Calculated properties

Within r²SCAN, a neutral V_Cs center in cubic perovskite CsF3Fe (35-site supercell, all Δμ = 0 relative to the elemental phases) (remark: doubtful: the cells may differ in a second way, such as a distortion that only some of them made, so their differences needn't come from the stated change) is found to have a defect formation energy of 1.50 eV.
monoclinic ordered PbS0.2Te0.8 (C2/m, monoclinic) was studied in HSE, where its calculated lowest direct band-gap energy E_dir equals 1.078 eV.
A neutral V_Ag center (next to 10 Ag and 2 Cr) in tetragonal Ag8Cr (I4/mmm, tetragonal) (supercell size: 27 atoms) was studied in mBEEF (remark: doubtful), where its spin polarization ratio near the Fermi energy equals -9.15 %.
tetragonal Ge2Pt2Sm (P4/nmm, tetragonal) was studied in GGA-PBEsol, where its near-Fermi-level density of states (DOS, window half-width ≈ 0.2 eV) equals 2.418 states/eV per atom, its spin polarization ratio near the Fermi energy equals 82.14 % and its maximum local spin moment equals 5.574 μ_B.